* non-crystalline Si₃N₄ with 4.3 surface NH₂ and 4.3 surface NH per square nanometer, reaction N-H* + RuCpEt(CO)2 → N-RuEt(CO)2* + CpH (RuCpEt(CO)2 = dicarbonyl(cyclopentadienyl)(ethyl)ruthenium) at a full inhibitor layer of acetylacetone (enol) (bound by Hacac + NH2* → C5H7O2* + NH3; 3.4 per nm²), less one molecule per cell,, surface cell area 1.16 nm²: r²SCAN+rVV10 (remark: not checked against measurements; its edge-sharing tetrahedra may be unusually reactive; one patch of a glass that a learned potential made; the separated products may be too high; the slab has a lower form) energy of the separated products relative to the separated reactants 1.80 eV
* breakup of the free negative ion RhF₂Cl⁻ into RhF₂⁻ and Cl fragments: ωB97M-V//ωB97X-D3(BJ) (remark: not checked against measurements; a ground state's spin is unsure) reaction energy for dissociation at 0 K 3.19 eV